clean C54 TiSi2(001) surface, surface Ti atom (bonded to H and 8 Si, and to Si of the adsorbate; 0.1 Å below the adsorbate-free surface's top heavy atom) beside intact adsorbed SiH2(NHtBu)2, coverage 0.64 per nm²
functional: r2SCAN ΔSCF on r2SCAN+rVV10 geometries
remark: its lab check passed, but had no case like this; the thin slab distorts; the surface is metastable, as it has a lower form; its calibration, in a metal, may not carry over; at best metastable, as a reacted form is lower
core-level Ti 2p3/2 binding energy (from the Fermi level, calibrated to one measured line): 453.76 eV

bare anatase TiO2(101), surface Ti atom (bonded to 5 O, and to Cl of the adsorbate; 0.8 Å below the adsorbate-free surface's top heavy atom; one of 3 alike) beside intact adsorbed TiCl4, coverage 0.86 per nm²
functional: PBEsol ΔSCF on r2SCAN+rVV10 geometries
remark: its lab check passed, but had no case like this; its calibration, in a metal, may not carry over; less sure, as electrons probably drifted into a level that the hole pulls down; less sure for a transition metal in a compound
core-level Ti 2p3/2 binding energy (from the vacuum level of the adsorbate-free surface, calibrated to one measured line): 462.94 eV